Simulation summary

Crystal, Space group, System, Theory, Remark, Maximum zone-center phonon frequency (no LO-TO splitting) [1/cm]
Cu2CdSiSe2Te2, Fmm2, -, r²SCAN, without LO-TO splitting, 376
CaSe₂, "I4/mcm, No. 140", -, GGA-PBEsol, without LO-TO splitting, 261
Ba₂Ca₂Au₄As₃P, "Cm, No. 8", at 3 GPa, GGA-PBEsol, without LO-TO splitting, 288
LuTaGe4, Amm2, -, r²SCAN, without LO-TO splitting, 237
POBr, "P4/nmm, No. 129", -, rev-vdW-DF2, without LO-TO splitting, 510
PdAgNiSn₂, "P3m1, No. 156", -, HISS, without LO-TO splitting, 207
Sb₂ZrO₅, "Cmc2₁, No. 36", -, SevenNet-0 (machine-learned potential), without LO-TO splitting, 737
ZrPt₂S₂Te₄, "P3m1, No. 156", at 0.5 GPa, r2SCAN+rVV10, without LO-TO splitting, 300